DFT results

* Ti8Sn4ON3 in P-3m1: DFT (r2SCAN) bulk modulus K 135 GPa
* olivine-type MnMgGeO4: r²SCAN+U shear modulus of elasticity 56 GPa, Young's modulus 146 GPa
* As2SO6 in #18: hybrid DFT (HSE06) theoretical band gap Eg 5.8 eV
* chalcopyrite lithium gallium selenide(211): r²SCAN+rVV10 surface energy 0.7 J m-2